NbV3Mo2 (P4/mmm, #123) / r²SCAN / R(450 nm) 56 % / R(550 nm) 61 % / R(633 nm) 61 % / R(650 nm) 61 %
Pd2PtZn4 (Cmmm) / r²SCAN / R(450 nm) 53 % / R(550 nm) 59 % / R(633 nm) 69 % / R(650 nm) 70 %
V5P3 (P63/mcm) / r²SCAN / R(450 nm) 58 % / R(550 nm) 58 % / R(633 nm) 57 % / R(650 nm) 57 %
Tc3NiP4 (Pm) / r²SCAN / R(450 nm) 44 % / R(550 nm) 48 % / R(633 nm) 49 % / R(650 nm) 50 %
SrAu9Bi2 (R-3m, #166) / r²SCAN / R(450 nm) 51 % / R(550 nm) 56 % / R(633 nm) 56 % / R(650 nm) 56 %
MoCrRh6 (P4/mmm, #123) / r²SCAN / R(450 nm) 72 % / R(550 nm) 71 % / R(633 nm) 73 % / R(650 nm) 73 %
CaBi2Sb (P4/mmm, #123) / r2SCAN+rVV10 / R(450 nm) 72 % / R(550 nm) 76 % / R(633 nm) 80 % / R(650 nm) 80 %
Cu4Au3Zn4 (Immm, #71) / r²SCAN / R(450 nm) 49 % / R(550 nm) 79 % / R(633 nm) 87 % / R(650 nm) 88 %
BaNiPtIn2 (P4/nmm, #129) / r²SCAN / R(450 nm) 46 % / R(550 nm) 60 % / R(633 nm) 64 % / R(650 nm) 64 %
Ba3Pd2Ag4 (C2/m, #12) / r²SCAN / R(450 nm) 42 % / R(550 nm) 46 % / R(633 nm) 49 % / R(650 nm) 49 %
Ba2C (P4/mmm, #123) / r²SCAN / R(450 nm) 31 % / R(550 nm) 34 % / R(633 nm) 44 % / R(650 nm) 45 %
In5Ga4 (C2/m) / r²SCAN / R(450 nm) 87 % / R(550 nm) 86 % / R(633 nm) 85 % / R(650 nm) 85 %
Fe4Rh3 (I4/mmm, #139) / r²SCAN / R(450 nm) 58 % / R(550 nm) 59 % / R(633 nm) 62 % / R(650 nm) 63 %
Ba4AgAuO (Cmcm, #63) / r²SCAN / R(450 nm) 23 % / R(550 nm) 38 % / R(633 nm) 53 % / R(650 nm) 53 %
RbCu4P2 (R-3m) / r²SCAN / R(450 nm) 41 % / R(550 nm) 40 % / R(633 nm) 34 % / R(650 nm) 34 %
VRu2Ir (P1) / r²SCAN / R(450 nm) 70 % / R(550 nm) 68 % / R(633 nm) 66 % / R(650 nm) 66 %
Ba2Ag4Sb3As (P-4m2, #115) / r2SCAN+rVV10 / R(450 nm) 43 % / R(550 nm) 36 % / R(633 nm) 30 % / R(650 nm) 28 %
TaGaAl (Cmcm) / r²SCAN / R(450 nm) 46 % / R(550 nm) 45 % / R(633 nm) 47 % / R(650 nm) 48 %
Ba5Zn4Al (P4/mmm) / r²SCAN / R(450 nm) 65 % / R(550 nm) 62 % / R(633 nm) 55 % / R(650 nm) 55 %
ScZrAu6 (Pmm2, #25) / r²SCAN / R(450 nm) 40 % / R(550 nm) 51 % / R(633 nm) 53 % / R(650 nm) 54 %
YZrPSe (R3m) / r²SCAN / R(450 nm) 27 % / R(550 nm) 31 % / R(633 nm) 44 % / R(650 nm) 46 %
Mg2Nb2Ir3 (R-3m, #166) / r²SCAN / R(450 nm) 49 % / R(550 nm) 48 % / R(633 nm) 51 % / R(650 nm) 51 %
CoInSn3 (C2/m, #12) / r²SCAN / R(450 nm) 68 % / R(550 nm) 68 % / R(633 nm) 67 % / R(650 nm) 67 %
Fe3Co4Al (P4/mmm, #123) / r²SCAN / R(450 nm) 54 % / R(550 nm) 56 % / R(633 nm) 58 % / R(650 nm) 57 %
Ba2MgZn3In4 (P-4m2, #115) / r²SCAN / R(450 nm) 57 % / R(550 nm) 53 % / R(633 nm) 56 % / R(650 nm) 55 %
AgAu3 (I4/mmm, #139) / r²SCAN / R(450 nm) 41 % / R(550 nm) 75 % / R(633 nm) 93 % / R(650 nm) 93 %
Zr2Cu5Al (Pbam) / r²SCAN / R(450 nm) 49 % / R(550 nm) 54 % / R(633 nm) 59 % / R(650 nm) 59 %
HfIr2Pt (P4/mmm, #123) / r²SCAN / R(450 nm) 51 % / R(550 nm) 44 % / R(633 nm) 50 % / R(650 nm) 52 %
Nb2VRu5B2 (P4/mbm, #127) / r²SCAN / R(450 nm) 62 % / R(550 nm) 61 % / R(633 nm) 58 % / R(650 nm) 57 %
La2Cu4Zn3In (P-4m2) / r²SCAN / R(450 nm) 57 % / R(550 nm) 64 % / R(633 nm) 67 % / R(650 nm) 67 %
Sc8GaS4 (I4/m, #87) / r²SCAN / R(450 nm) 42 % / R(550 nm) 43 % / R(633 nm) 47 % / R(650 nm) 47 %
Nb2PtS6 (C2/m, #12) / r2SCAN+rVV10 / R(450 nm) 34 % / R(550 nm) 34 % / R(633 nm) 33 % / R(650 nm) 32 %